First-principles data

r²SCAN+rVV10 shifted to the HSE06 gap gives C₄H₁₁NO₂S (Pmn2₁, #31) a refractive index at 589 nm (along a) of 1.62, a refractive index at 589 nm (along b) of 1.60 and a refractive index at 589 nm (along c) of 1.60.
r²SCAN+rVV10 shifted to the HSE06 gap gives CsAlP₂Se₃S₄ (C2, #5) a refractive index at 589 nm (perpendicular to the ab plane) of 2.21, a refractive index at 589 nm (along b) of 2.45 and a refractive index at 589 nm (along a) of 2.47.
r²SCAN shifted to the HSE06 gap gives CsSi₃O₆(OH) (P2₁2₁2₁, #19) a refractive index at 589 nm (along a) of 1.53, a refractive index at 589 nm (along b) of 1.53 and a refractive index at 589 nm (along c) of 1.55.
r²SCAN shifted to the HSE06 gap predicts that Pb₂B₂S₅ (P4₁2₁2, #92) has a refractive index at 589 nm (across c) of 3.06 and a refractive index at 589 nm (along c) of 2.97.
r²SCAN+rVV10 shifted to the HSE06 gap predicts that SnGeS₂ (Pmn2₁, #31) has a refractive index at 589 nm (along a) of 4.52, a refractive index at 589 nm (along b) of 4.34 and a refractive index at 589 nm (along c) of 3.93.
r²SCAN shifted to the HSE06 gap with spin–orbit coupling predicts that PbSiH₂F₈ (C2/m, #12) has a refractive index at 589 nm (nearly perpendicular to the bc plane) of 1.52, a refractive index at 589 nm (along b) of 1.52 and a refractive index at 589 nm (at 3° from c) of 1.60.
r²SCAN+rVV10 shifted to the HSE06 gap predicts that rubidium tetrachloroplatinate (P4/mmm, #123) has a refractive index at 589 nm (across c) of 1.79 and a refractive index at 589 nm (along c) of 1.64.
r²SCAN shifted to the HSE06 gap with spin–orbit coupling gives YBiBr6 (C2) a refractive index at 589 nm (perpendicular to the ab plane) of 2.19, a refractive index at 589 nm (along a) of 2.27 and a refractive index at 589 nm (along b) of 2.27.
r²SCAN shifted to the HSE06 gap gives sodium trititanate (P2₁/m, #11) a refractive index at 589 nm (along b) of 2.03, a refractive index at 589 nm (at 33° from a) of 2.07 and a refractive index at 589 nm (at 22° from c) of 2.11.
r²SCAN+rVV10 shifted to the HSE06 gap gives Cs₂HfCl₂F₄ (C2/m, #12) a refractive index at 589 nm (at 26° from c) of 1.58, a refractive index at 589 nm (along b) of 1.60 and a refractive index at 589 nm (at 23° from a) of 1.66.
r²SCAN+rVV10 shifted to the HSE06 gap gives C₅H₆N₂O₅ (P1̄, #2) a refractive index at 589 nm (at 27° from b) of 1.47, a refractive index at 589 nm (at 31° from a) of 1.81 and a refractive index at 589 nm (at 39° from c) of 2.08.
r²SCAN shifted to the HSE06 gap gives LaV₂O₆(IO₃) (Pbcm, #57) a refractive index at 589 nm (along a) of 2.15, a refractive index at 589 nm (along b) of 2.18 and a refractive index at 589 nm (along c) of 2.10.
r²SCAN shifted to the HSE06 gap predicts that EuMg2OsH8 (P-3m1) has a refractive index at 589 nm (across c) of 2.23 and a refractive index at 589 nm (along c) of 2.18.
r²SCAN+rVV10 shifted to the HSE06 gap predicts that BaHoCuTe3 (Cmcm) has a refractive index at 589 nm (along a) of 3.28, a refractive index at 589 nm (along b) of 3.19 and a refractive index at 589 nm (along c) of 3.28.
r²SCAN+U shifted to the HSE06 gap predicts that GdV(PO₄)₂ (C2, #5) has a refractive index at 589 nm (along b) of 1.75, a refractive index at 589 nm (at 30° from c) of 1.78 and a refractive index at 589 nm (at 33° from a) of 1.84.
r²SCAN shifted to the HSE06 gap gives TlNpTiO6 (P312) a refractive index at 589 nm (across c) of 2.50 and a refractive index at 589 nm (along c) of 2.27.
r²SCAN+rVV10 shifted to the HSE06 gap gives ZnScInSe₃ (P2₁/m, #11) a refractive index at 589 nm (at 44° from a) of 3.22, a refractive index at 589 nm (at 23° from c) of 3.24 and a refractive index at 589 nm (along b) of 3.30.
r²SCAN+rVV10 shifted to the HSE06 gap predicts that C₁₁H₂₁NO₄ (P2₁, #4) has a refractive index at 589 nm (at 9° from a) of 1.58, a refractive index at 589 nm (along b) of 1.61 and a refractive index at 589 nm (nearly perpendicular to the ab plane) of 1.61.
r²SCAN+rVV10 shifted to the HSE06 gap gives PdSnS4 (P2/m) a refractive index at 589 nm (at 37° from c) of 4.32, a refractive index at 589 nm (at 37° from a) of 4.11 and a refractive index at 589 nm (along b) of 4.40.
r²SCAN shifted to the HSE06 gap predicts that Au₂O₂(SO₄) (Pc, #7) has a refractive index at 589 nm (along c) of 1.98, a refractive index at 589 nm (perpendicular to the bc plane) of 2.41 and a refractive index at 589 nm (along b) of 2.44.
r²SCAN shifted to the HSE06 gap predicts that Sc₃NpS₆ (P2₁/m, #11) has a refractive index at 589 nm (along b) of 2.79, a refractive index at 589 nm (at 28° from a) of 3.06 and a refractive index at 589 nm (at 48° from c) of 3.10.
r²SCAN+rVV10 shifted to the HSE06 gap predicts that Na₃UGe₂Se₆ (C2/m, #12) has a refractive index at 589 nm (perpendicular to the ab plane) of 2.87, a refractive index at 589 nm (at 11° from b) of 3.54 and a refractive index at 589 nm (at 11° from a) of 3.58.
r²SCAN+rVV10 shifted to the HSE06 gap predicts that C₃₀H₃₀N₈O₆ (P1̄, #2) has a refractive index at 589 nm (at 19° from b) of 1.53, a refractive index at 589 nm (at 31° from a) of 1.87 and a refractive index at 589 nm (at 29° from c) of 2.23.
r²SCAN+rVV10 shifted to the HSE06 gap predicts that Na₅CeS₄ (Immm, #71) has a refractive index at 589 nm (along a) of 1.89, a refractive index at 589 nm (along b) of 1.85 and a refractive index at 589 nm (along c) of 1.87.